Crystal	Space group	System	experimental value	Theory	Remark	Result
tetragonal Ca2MoWO8	I-4, tetragonal	-	-	PET-OMat-S+D3(BJ) (machine-learned potential)	-	GH 28.82 GPa; polycrystalline Young's modulus (Hill) 77.24 GPa; largest normal-mode wavenumber at the simulation cell's Brillouin-zone center 863.4 cm⁻¹; mixing energy relative to CaWO4 and CaMoO4 in the I41/a structure 0.560 meV atom⁻¹; Hill-averaged Poisson ratio 0.340; vL (polycrystal) 4.805 km s⁻¹
Cu3Au-type Ag3Au	-	-	-	GGA-PBE	-	formation energy per atom -0.05 eV/atom
NbMoCo4	F-43m	-	-	GGA-PBEsol	doubtful: differences from other cells or methods may come from unequal k-meshes, smearings or other settings	spin polarisation of the electronic states near the Fermi level -8.71 %; maximum site-projected spin moment 0.438 μB
1T-SnSe2	-	freestanding sheet, layer number N = 1	-	PBE+D3(BJ)	-	ionization potential 5.96 eV
monoclinic BaSeS3	P21/m, monoclinic	(001)-oriented surface, 13.6 Å thick film	-	PBE0@PBE	-	electron affinity (EA) 3.19 eV
tetragonal BaNbMnAs2	I-4m2, tetragonal	(100)-oriented surface, 6.0 Å thick film	-	GGA-PBE	doubtful	workfunction 3.46 eV
VNbO4	I41md	(110) surface, 7.0 Å film	-	HSE	doubtful: this k-mesh is coarse for a metal	ionization potential 6.74 eV
cubic Mg3CdO4	Pm-3m, cubic	-	-	GGA-PBE	-	V/N 11.1 Å^3/atom
monoclinic MoO2Br2	Cc, monoclinic	freestanding sheet, layer number N = 1	-	vdW-DF2	-	calculated electronic band gap 0.85 eV
orthorhombic Y2Hf2Zr3Ti	Fmm2, orthorhombic	-	-	PW91	doubtful: it includes the strain energy of another functional's geometry	formation energy per atom 0.11 eV/atom
cubic SrTiO3	Pm-3m, cubic	neutral strontium vacancy defect, supercell size: 35 atoms	-	GGA-PBEsol	-	avg. 1NN radial relaxation around the defect (+ outward, − inward) 0.079 Å; maximum host-atom displacement 0.094 Å
monoclinic TeSe	C2, monoclinic	(100)-oriented surface, 11.1 Å thick film	-	GGA-PBEsol	-	mean nearest-neighbour distance 2.700 Å; z_max − z_min of the slab's atomic positions 9.074 Å; shortest interatomic distance d_min 2.633 Å
rhombohedral TiCrC2	R-3m, rhombohedral	(10-10)-oriented surface, 4.3 Å thick film	-	GGA-PBE	doubtful	near-Fermi-level density of states (DOS, window half-width ≈ 0.2 eV) 0.804 states/eV per atom
rhombohedral Sb2Se3	-	freestanding sheet, 3L	bulk Sb2Se3 (phase not stated): band gap = 1.2 eV (direct, approximate)	PBE+D3(BJ)	-	calculated electronic band gap 0.15 eV
TaNbS4	P63/mmc	-	-	PBE+D3(BJ)	-	near-Fermi-level density of states (DOS, window half-width ≈ 0.4 eV) 0.542 states/eV per atom
rhombohedral Ti4C3N	R-3m, rhombohedral	-	-	PET-OMAD-S (machine-learned potential)	-	V/N 9.7 Å^3/atom
alpha-Al2O3	R-3c, rhombohedral	(0001)-oriented surface, 6.6 Å thick film	Al2O3 (phase not stated): electron affinity = 1.92 eV	r2SCAN+D4	-	electron affinity (EA) 1.50 eV
rhombohedral Sn2S3Se	R-3m, rhombohedral	-	-	SCAN	doubtful: it includes the strain energy of another functional's geometry	formation energy per atom -0.42 eV/atom
LaB6	Pm-3m	-	-	r²SCAN	-	calculated electronic band gap 0.00 eV
orthorhombic AgCu2Sn	Pmmn, orthorhombic	(100)-oriented surface, 4.4 Å thick film	-	GGA-PBEsol	-	surface energy 0.95 J/m^2
rhombohedral Ba2LaTaO6	R-3, rhombohedral	hafnium-on-tantalum substitution, 1 of 4 replaced	-	HSE	-	calculated largest energy gap near the Fermi level 4.396 eV; calculated HOMO-LUMO energy gap ΔEHL 0.446 eV; net spin magnetic moment per cell 1 μB; maximum site-projected spin moment 0.163 μB
monoclinic Y3Sc2InN6	Cm, monoclinic	-	-	GGA-PBEsol	-	harmonic mean of the directional hole effective masses 0.391 m0
AgHf2N3	R-3m	-	-	GGA-PBE	-	harmonic mean of the directional hole effective masses 1.796 m0
Nb2CP MAX phase	-	(11-20)-oriented surface, 8.2 Å thick film	-	PET-OMat-S (machine-learned potential)	-	surface energy 2.17 J/m^2
shandite Rh3Sn2S2	R-3m, rhombohedral	iron-on-rhodium substitution, 16.7% Fe-doped	-	GGA-PBEsol	doubtful	a-axis length 5.580 Å; cell parameter along the c axis 13.23 Å; average distance from the impurity site to the 2 nearest atoms 2.168 Å; change in cell volume per atom -2.168 %
tetragonal Pd5InP	P4/mmm, tetragonal	selenium-on-phosphorus substitution, 1 of 4 replaced	-	MACE-MPA-0 (machine-learned potential)	-	ΔE_sub 1.36 eV
tetragonal HfTlAlBi2	P-4m2, tetragonal	germanium-on-bismuth substitution, 1 of 10 replaced	-	GGA-PBEsol	-	near-Fermi-level density of states (DOS, window half-width ≈ 0.4 eV) 0.640 states/eV per atom
trigonal Ga2SeS	P3m1, trigonal	freestanding sheet, layer number N = 1	-	DFT-LDA	-	calculated electronic band gap 2.09 eV
trigonal SnPtS4	P-3m1, trigonal	iodine-on-sulfur substitution (next to 3 Pt), 1 of 16 replaced	-	PBE0	-	calculated largest energy gap near the Fermi level 1.225 eV; calculated HOMO-LUMO energy gap ΔEHL 0.715 eV; net spin magnetic moment per cell 0.976 μB; maximum site-projected spin moment 0.163 μB
rhombohedral PtTe	R-3m, rhombohedral	neutral interstitial platinum, 28-site supercell, μ_Te at the Te-rich limit	-	GGA-PBE	doubtful: it includes the strain energy of another functional's geometry	energy of formation 1.73 eV
Si	-	(111)-oriented surface, 9.5 Å film with H-terminated surfaces	bulk Si (crystalline silicon, Fd-3m): smallest direct gap = 3.35 eV (E0' transition)	HSE	-	calculated smallest direct gap 2.488 eV
tetragonal RuCuAl4	I422, tetragonal	neutral interstitial hydrogen, supercell size: 24 atoms	-	DFT-LDA	doubtful: the cells may differ in a second way, such as a distortion that only some of them made, so their differences needn't come from the stated change	near-Fermi-level density of states (DOS, window half-width ≈ 0.4 eV) 0.369 states/eV per atom